Within r²SCAN-D4//ωB97X-D3(BJ), the gas-phase dissociative ionization e⁻ + CoCl2(NCMe) → CoCl2 + MeCN⁺ + 2 e⁻ (NCMe: acetonitrile) (remark: not checked against measurements) is found to have a thermochemical threshold at 0 K of 12.60 eV.
the appearance of Cl⁺ from gaseous MoCl(CO) under electron impact (co-products: Mo(CO) + 2 e⁻) was studied in ωB97M-V//ωB97X-D3(BJ) (remark: not checked against measurements), where its thermochemical threshold at 0 K equals 17.89 eV.
the gas-phase electron-impact dissociative ionization e + CoHCl → CoH⁺ + Cl + 2e was studied in ωB97M-V//ωB97X-D3(BJ) (remark: not checked against measurements), where its thermochemical threshold at 0 K equals 12.00 eV.
Within PBE0-D3(BJ)//ωB97X-D3(BJ), the gas-phase ion-pair formation e⁻ + Mo(NtBu)(NH2)2 → Mo(NH2)2⁻ + NtBu⁺ (rearranged) + e⁻ (remark: not checked against measurements; the double hybrid and the other functionals disagree; a ground state's spin is unsure) is found to have a thermochemical threshold at 0 K of 9.82 eV.
Within B2GP-PLYP-D3(BJ)//ωB97X-D3(BJ), the gas-phase DEA reaction AlHCl + e⁻ → AlH + Cl⁻ (remark: not checked against measurements) is found to have a thermochemical threshold at 0 K of 0.15 eV.
Within PBE0-D3(BJ)//ωB97X-D3(BJ), the gas-phase electron-impact dissociative ionization e + BHCl$_2$ → BHCl⁺ + Cl + 2e (remark: not checked against measurements) is found to have a thermochemical threshold at 0 K of 12.87 eV.
the gas-phase DEA reaction C$_6$F$_{14}$ + e⁻ → CF$_3$CFCF$_2$CF$_2$CF$_2$CF$_3$ + F⁻ (parent molecule: perfluorohexane) was studied in r²SCAN-D4//ωB97X-D3(BJ) (remark: not checked against measurements), where its thermochemical threshold at 0 K equals 1.45 eV.
the gas-phase DEA reaction SiCl$_2$Br + e⁻ → SiCl$_2$ + Br⁻ was studied in r²SCAN-D4//ωB97X-D3(BJ) (remark: not checked against measurements), where its thermochemical threshold at 0 K equals -0.85 eV.
Within B2GP-PLYP-D3(BJ)//ωB97X-D3(BJ), the gas-phase dissociative electron attachment e⁻ + Ir(MeCp)(C4H6) → Ir(C4H6) + MeCp⁻ (ligand: butadiene) (remark: not checked against measurements) is found to have a thermochemical threshold at 0 K of 4.09 eV.
Within r²SCAN-D4//ωB97X-D3(BJ), the gas-phase dissociative electron attachment e⁻ + Se(NHMe)2 → Se(NHMe)⁻ + NHMe (remark: not checked against measurements) is found to have a thermochemical threshold at 0 K of 0.60 eV.
Within PBE0-D3(BJ)//ωB97X-D3(BJ), the gas-phase ion-pair formation e⁻ + SiH(OH) → Si(OH)⁺ + H⁻ + e⁻ (remark: not checked against measurements) is found to have a thermochemical threshold at 0 K of 9.17 eV.
gas-phase dissociative attachment (e + CH$_3$CCl$_3$ → CH$_3$⁻ + CCl$_3$) (parent molecule: 1,1,1-trichloroethane) was studied in PBE0-D3(BJ)//ωB97X-D3(BJ) (remark: not checked against measurements), where its thermochemical threshold at 0 K equals 3.55 eV.